DFT results

* ZrZn3 (Pm-3m): r2SCAN softest optical mode frequency at q = 0 (negative if unstable) 110.7 cm⁻¹